Computed values

An O atom (in O3Ru; bonded to Ru, and to In of the surface) of reacted RuO4 (split into O3Ru (on In and P) and O (on In and P)) on pristine InP(110) (surface coverage 0.68 nm⁻²) was studied in r2SCAN+rVV10 (remark: other products may be lower), where its length of the O–Ru bond equals 1.71 Å, its adsorbate–surface O–In bond length equals 2.29 Å and its vertical offset Δz from the highest non-H atom of the pre-adsorption surface equals 1.3 Å.